* S at the Σ13(431)[-111] symmetric tilt GB in bcc Mo, interstitial solute, areal density 0.99 nm⁻²: r2SCAN meta-GGA minimum S-Mo internuclear distance 2.32 Å, q<sub>Bader</sub>(S solute) -1.24 e, segregation-induced normal expansion of the grain boundary, relative to the undecorated boundary 0.11 Å